Computed values

a-In-Ga-O (cation ratio In:Ga = 3:1), O atom (bonded to 2 In and 1 Ga at 1.87 to 2.15 Å), defect-free, quenched sample 3
functional: r2SCAN with semicore states
remark: such values missed their lab check; a learned potential made the glass
oxygen-17 quadrupolar coupling C_Q: 5.58 MHz

the reaction Mo(CO)2* → Mo(CO)* + CO* on Mo(110) precovered with 10.7 N per nm², 1.12 nm² cell
functional: harmonic transition-state theory on RPBE//rev-vdW-DF2
remark: the surface itself rearranges; the layer has a lower arrangement that the search missed; the barrier may be too high, as the path starts above the reactants' lowest state; the layer rearranges into a higher form than its reference, and a lower one may exist
log₁₀ of the forward rate constant k_f (s⁻¹) at 200 °C: -5.3
log₁₀ of the forward rate constant k_f (s⁻¹) at 300 °C: -2.2
log₁₀ of the forward rate constant k_f (s⁻¹) at 400 °C: 0.0
log10 of the reverse rate constant in s⁻¹ at 300 °C, per site at unit coverages: -7.1

isolated neutral Be–In atom pair, lowest electronic state found, spin-unrestricted
functional: scalar-relativistic r2SCAN
N_α − N_β at R = 0.125 Å: 1
N_α − N_β at R = 0.15 Å: 1
N_α − N_β at R = 0.2 Å: 1
N_α − N_β at R = 0.25 Å: 1
N_α − N_β at R = 0.3 Å: 1
N_α − N_β at R = 0.35 Å: 1

bare ruthenium(0001), reaction HfCl4 → HfCl3* + Cl* at a full inhibitor layer of diethyl disulfide (bound by Et2S2 → 2 C2H5S*; 2.5 per nm²), 1.57 nm² cell
functional: rev-vdW-DF2//r2SCAN+rVV10
remark: not checked against measurements; the inhibitors move aside, over an unknown barrier; the top may be a constrained point on the way into the layer
E_TS relative to the separated reactants: 0.26 eV
energy barrier with respect to the adsorbed state: 0.69 eV
E_TS(inhibited) − E_TS(uninhibited), each at its best site: 2.59 eV

OH-covered Cu₂O(100) (5.6 bridging OH per nm²), a model for native Cu oxide, reaction Ru(EtCp)2 → C14H17Ru* + H* (by C-H scission, and then H2O leaves to the gas; Ru(EtCp)2 = bis(ethylcyclopentadienyl)ruthenium) at a full inhibitor layer of bis(dimethylamino)dimethylsilane (bound by SiMe2(NMe2)2 + H* → SiC4H12N* + C2H7N; 1.4 per nm²), 1.43 nm² cell
functional: optB88-vdW//r2SCAN+rVV10
remark: not checked against measurements
E_TS relative to the separated reactants: 0.62 eV
energy barrier with respect to the adsorbed state: 1.63 eV
E_TS(inhibited) − E_TS(uninhibited), each at its best site: 0.13 eV
reaction energy to the adsorbed products, relative to the separated reactants: 0.31 eV
net reaction energy with reactants and products at infinite separation: 1.02 eV

4H-SiC, gold at an interstitial site (Auᵢ), net spin 1 μB at charge 0 and 0 μB at charge -1, in a metastable form at charge 0
functional: HISS
remark: one charge is never the lowest (negative U); such values missed their lab check
free-to-bound emission linewidth at 0 K (electron capture in charge state 0): 0.36 eV
free-to-bound emission linewidth at 0 K (hole capture in charge state -1): 0.39 eV

amorphous InGaZnO4 of low density (5.53 g/cm³), Zn atom (bonded to 4 O; 3.64 Å from the defect) at an O vacancy holding one H (charge +1; as H on metal; the missing O was bonded to 1 Ga and 2 Zn; nearest metals Ga at 1.7 Å, Zn at 1.8 Å, Zn at 2.4 Å, Zn at 3.3 Å and Zn at 3.4 Å)
functional: LAK on r2SCAN geometries
remark: such values missed their lab check; a learned potential made the glass
⁶⁷Zn NQCC (C_Q): 24.5 MHz

perovskite-type KNbO₃, (001) film at +2% biaxial strain, space group Amm2
functional: r2SCAN+rVV10
remark: not checked against measurements
effective coordination number of Nb: 5
largest deviation of Nb from its ideal lattice site: 0.23 angstrom
largest deviation of O from its ideal lattice site: 0.04 angstrom

NH3 adsorbed on GaN(10-10), with one OH on each top Ga and one H on each top N, coverage 1.01 per nm², intact
functional: r2SCAN+rVV10
O-H(surf)···N hydrogen bond length (shortest, H···N): 1.91 angstrom
largest-magnitude change in N-H bond length on adsorption (signed): 0.010 angstrom

gas-phase reaction SnH3(NEtMe) → SnH3 + NEtMe
functional: CCSD(T)//PBE0-D3(BJ)
remark: not checked against measurements
reaction enthalpy for bond cleavage at 298 K: 256.1 kJ mol⁻¹

Si(111), with one F on each top Si atom, etch step (*Si)3Si• + NF3(g) → (*Si)3SiF + NF2(g) (the dangling bond taking F from NF3), 1.15 nm² cell
functional: RPBE//r2SCAN+rVV10
remark: not checked against measurements
binding energy of the reactant on the surface before reaction (negative if bound): 0.19 eV
reaction energy ΔE = E(separated products) − E(separated reactants): -2.90 eV
energy change from the separated reactants to the products as adsorbed, desorption not included: -2.78 eV
energy of the desorbed gaseous product relative to its adsorbed state: -0.11 eV

H_i in a-In-Ga-Zn-O (In:Ga:Zn = 1:2:1), 171-atom sample no. 5, Fermi level at the conduction band minimum, against ½H2
functional: DD-PBE0
remark: a learned potential made the glass; the activation energy is too high, to judge by measurements; the highest saddle's energy is only estimated
E_f + E_m (lowest formation energy, long-range migration barrier), q = +1: 0.99 eV

clean (111) surface of rhodium, Cl atom (bonded to Mo, and to Rh of the surface) of intact adsorbed MoO2Cl2, coverage 1.01 per nm²
functional: r2SCAN+rVV10
remark: at best metastable, as a reacted form is lower
internuclear distance of the chlorine-molybdenum bond: 2.49 angstrom
Cl(adsorbate)-Rh(surface) bond distance: 2.37 angstrom
Δz above the uppermost heavy atom of the adsorbate-free surface: 2.3 angstrom

wurtzite AlN with Zn on 25% of the cation sites and Zr on 25% of the cation sites, stress-free, one quasi-random Al24Zn12Zr12N48 cell, uniform polarization reversal through the layered hexagonal structure
functional: DFT (r2SCAN)
remark: the same calculation in r2SCAN+rVV10 missed its lab check; real films switch at far lower fields
forward intrinsic coercive field (maximum-slope estimate from the switching path): 15.9 MV/cm
theoretical intrinsic coercivity from the steepest slope of the polarization-reversal path, backward: 16.9 MV/cm

cubic ZrN [Fm3̄m, No. 225], vacancy-mediated aluminum diffusion, on Zr's site, paired with a vacancy of Zr
functional: PBEsol on r2SCAN geometries
remark: not checked against measurements
solute–vacancy binding energy (positive = attractive): 0.27 eV

beta-Si3N4 [P63/m], C on Si's site next to P on Si's site, charge 0, spin 1/2, about C1 symmetry, nucleus: Si with 4 N at 1.72 to 1.74 Å, 2.52 Å from the atom with the most spin
functional: hybrid DFT (HSE06)
∫(ρ↑ − ρ↓) dV over the atom's Voronoi cell: 0.034 electrons
PAW-sphere s spin population of the atom: 0.008 electrons
net p-electron spin within the atom's projector augmented-wave sphere: 0.010 electrons
d-projected spin magnetization within the atom's PAW sphere: 0.007 electrons

amorphous Al2O3 with 7.2 OH per nm², reaction OctPO3H2 → C8H18O3P* + H* (by O-H scission; OctPO3H2 = octylphosphonic acid), 2.22 nm² cell
functional: optB88-vdW//r2SCAN+rVV10
remark: r2SCAN+rVV10 missed its lab check on barriers; one patch of a glass that a learned potential made; other bonds change too; the slab has a lower form
E_TS relative to the separated reactants: -2.28 eV

the gas-phase dissociative electron attachment e⁻ + GeH3(OiPr) → GeH2(OiPr)⁻ + H
functional: r2SCAN-D4//ωB97X-D3(BJ)
remark: not checked against measurements
thermochemical reaction threshold ΔE(0 K): 1.59 eV

inverse perovskite Sc₃InC, r2SCAN structure
functional: LAK
remark: its Fermi surface is small, so slight doping could change this greatly
ρλ at constant λ: 184 ×10⁻¹⁶ Ω m²

SiO₂(101) (α-cristobalite, single SiOH: 4.9 nm⁻²), Sn atom (in C9H27N3Sn; bonded to 3 N and C, and to O of the surface) of reacted Sn(iPr)(NMe2)3 (turned into C9H27N3Sn (with H2 from the slab, on O)), coverage 0.61 per nm²
functional: PBEsol ΔSCF on r2SCAN+rVV10 geometries
remark: its lab check passed, but had no case like this; its calibration, in a metal, may not carry over; other products may be lower
Sn 3d5/2 BE (vs. E_vac of the adsorbate-free surface, one-point calibration to experiment): 492.38 eV

the gas-phase reaction SnMe3(OMe) → SnMe2(OMe) + Me
functional: a collision-limit estimate on ωB97M-V//PBE0-D3(BJ)
remark: not checked against measurements
upper-bound log10 k(p→∞) at 200 °C, with k in s⁻¹: -13.4
upper-bound log10 k(p→∞) at 300 °C, with k in s⁻¹: -7.8
upper-bound log10 k(p→∞) at 400 °C, with k in s⁻¹: -3.9

the gas-phase dissociative ionization e⁻ + LuI2 → LuI + I⁺ + 2 e⁻
functional: B2GP-PLYP-D3(BJ)//ωB97X-D3(BJ)
remark: not checked against measurements; includes a large, rough spin-orbit shift
thermochemical reaction threshold ΔE(0 K): 13.27 eV

gaseous WSF2, name: difluorosulfidotungsten
functional: PBE0-D3(BJ)//ωB97X-D3(BJ)
triplet energy relative to the singlet (without ZPE): 0.12 eV

lone antimony atom on a free-standing one-layer 1H-MoTe₂ membrane with one missing Te atom in the top face
functional: RPBE on r2SCAN+rVV10 geometries
remark: not checked against measurements
penetration barrier from above, relative to the landing site: 5.21 eV
bottom-to-top penetration barrier (E_b) from the as-landed adsorbed state: 1.70 eV

CH₂OH(ads) → CH₂(ads) + OH(ads) on hexagonal MoSi₂(101̄1) (Si termination)
functional: r2SCAN+rVV10//rev-vdW-DF2
remark: the same calculation in rev-vdW-DF2 missed its lab check; the surface itself rearranges
E_TS − E_IS, with the adsorbed reactant as initial state: 0.84 eV

Si-terminated IrSi(011) slab (axes b < a < c) carrying adsorbed CH₂CO
functional: detailed balance with unit sticking on optB88-vdW//rev-vdW-DF2
remark: the same calculation in rev-vdW-DF2 missed its lab check on binding energies
base-10 logarithm of the desorption rate constant in s⁻¹ at 200 °C: -1.2
base-10 logarithm of the desorption rate constant in s⁻¹ at 300 °C: 2.2
base-10 logarithm of the desorption rate constant in s⁻¹ at 400 °C: 4.6

Mo_5 on clean β-Mo₂N(001), lowest form found, unreacted with the surface
functional: DFT (PBEsol)
remark: the same calculation in r2SCAN+rVV10 missed its lab check
per-atom dissociation energy of the supported cluster into isolated adatoms: 0.83 eV
reaction energy for cluster(N) → cluster(N−1) + isolated adatom, all adsorbed: 0.82 eV
formation energy per atom with respect to bulk metal: 1.42 eV
per-atom atomization energy of the supported cluster, to free atoms and the bare surface: 5.70 eV

gaseous CdF2, name: cadmium difluoride
functional: ωB97M-V without VV10//ωB97X-D3(BJ)
remark: not checked against measurements
orientationally averaged static electronic polarizability: 3.84 Å3

amorphous form of In₂O₃, O atom (neighbours In at 2.05 Å (which has 6 O), In at 2.07 Å (5 O), In at 2.11 Å (6 O)), defect-free, quenched sample 1, 1 eV broadening, energy scale calibrated to ZnO's measured peak
functional: LAK with a full core hole on r2SCAN geometries
remark: not checked against measurements; a learned potential made the glass
O K-edge XANES peak height (absolute cross section, peak 1 of 3): 1.04 Mb
X-ray absorption cross-section σ at the 2nd of 3 O K-edge peaks: 0.80 Mb
photoabsorption cross-section σ at the 3rd of 3 O K-edge peaks: 0.34 Mb

C15 MgCu₂
functional: LAK
remark: not checked against measurements
ballistic conductance per unit area across the (001) plane: 0.940 ×10¹⁵ S/m²
ballistic conductance per unit area across the (110) plane: 0.984 ×10¹⁵ S/m²
ballistic conductance per unit area across the (111) plane: 0.925 ×10¹⁵ S/m²
average Sharvin conductance per unit area over all plane orientations: 0.960 ×10¹⁵ S/m²

isolated neutral Be–Ne atom pair, lowest electronic state found, positive if the Ne end is positive
functional: scalar-relativistic r2SCAN
electric dipole moment at an internuclear distance of 1.2 Å: 3.95 D
electric dipole moment at an internuclear distance of 1.3 Å: 3.84 D
electric dipole moment at an internuclear distance of 1.4 Å: 3.67 D
electric dipole moment at an internuclear distance of 1.5 Å: 3.44 D
electric dipole moment at an internuclear distance of 1.6 Å: 3.16 D
electric dipole moment at an internuclear distance of 1.8 Å: 2.51 D

transfer of CH₂CHCH₂ from adsorbed Co(CH₂CHCH₂) to the Co/Si-terminated CoSi(100) surface, leaving Co*
functional: optB88-vdW//rev-vdW-DF2
remark: the same calculation in rev-vdW-DF2 missed its lab check; DFT didn't follow the whole path
E_TS − E_IS, with the adsorbed reactant as initial state: 1.12 eV